trigonal Te, (0001) plane strained biaxially by -0.75% by PBE+D3(BJ) → computed band gap 0.00 eV [experiment: unstrained Te (P3121): band gap = 0.33 eV (0 K)]
rhombohedral B₅AsSb₄ [R3m] by WC → computed band gap 0.76 eV
rocksalt BeS by DFT (PBEsol) → computed band gap 0.97 eV [experiment: BeS (F-43m): band gap = 5.5 eV]
cotunnite-type MgH₂ by HSE06 hybrid DFT → computed band gap 2.77 eV